Computed values

compound, space group, case, method, remark, result
Cu₂LaZn₂, No. 139, "neutral point defect Cuᵢ, 25-atom supercell, elemental reference states", DFT (LDA), doubtful: it includes the strain energy of another functional's geometry, energy of formation 0.40 eV
(11-20) GaMg₄Pt₂Si surface, No. 187, d_slab = 4.3 Å, MACE-MPA-0 (machine-learned potential), -, surface energy γ 0.91 J/m²
(110) Ca₂N₅W₂ surface, No. 12, d_slab = 14.0 Å, rMS-RPBEl, -, ionization potential (IP) 1.62 eV
(10-11) Ce₂N₂Se surface, No. 164, d_slab = 9.1 Å, r2SCAN+D3(BJ)-ATM, -, EA 1.65 eV